Calculated properties

crystal  symmetry  system  functional  avg. NN distance r_NN [Å]  geometric slab thickness excluding atomic radii [Å]  closest atom–atom distance [Å]
CsF2 (001)  I4/mmm, no. 139  14.2 Å thick film  r²SCAN  2.244  12.50  2.025
Pt4YGe (001)  Pmma, no. 51  20.5 Å thick film  r²SCAN  2.595  18.59  2.440